Computed values

Compound, Case, Theory, Remark, Thermochemical threshold energy at 0 K [eV]
gas-phase dissociative ionization e⁻ + ScH(iPr)2 → ScH(iPr)⁺ + iPr + 2 e⁻, -, ωB97M-V//ωB97X-D3(BJ), not checked against measurements, 8.26
gas-phase dissociative ionization e⁻ + PtMe2(PMe3) → PtMe2⁺ + PMe3 + 2 e⁻, -, ωB97M-V//ωB97X-D3(BJ), not checked against measurements, 10.04
gas-phase dissociative ionization e⁻ + P(NMe2)2 → P(NMe2) + NMe2⁺ (rearranged) + 2 e⁻, -, CCSD(T)//ωB97X-D3(BJ), not checked against measurements; spin-contaminated, 8.49
the gas-phase dissociative electron attachment e⁻ + Co(MeCp)H → CoH⁻ + MeCp, -, CCSD(T)//ωB97X-D3(BJ), not checked against measurements; a ground state's spin is unsure, 2.98
the gas-phase dissociative electron attachment e⁻ + NbF5(py) → NbF4(py)⁻ + F, py: pyridine, B2GP-PLYP-D3(BJ)//ωB97X-D3(BJ), not checked against measurements, 4.29
gas-phase ion-pair formation e⁻ + CoCp(thf) → Co(thf)⁺ + Cp⁻ + e⁻, thf: tetrahydrofuran, B2GP-PLYP-D3(BJ)//ωB97X-D3(BJ), not checked against measurements, 7.32
gas-phase dissociative ionization e⁻ + Sn(SMe)4 → Sn(SMe)3 + SMe⁺ (rearranged) + 2 e⁻, -, B2GP-PLYP-D3(BJ)//ωB97X-D3(BJ), not checked against measurements, 10.71
gas-phase dissociative ionization e⁻ + Si(NEtMe)(OMe)2 → Si(NEtMe)(OMe)⁺ + OCH3 + 2 e⁻, -, CCSD(T)//ωB97X-D3(BJ), not checked against measurements, 10.75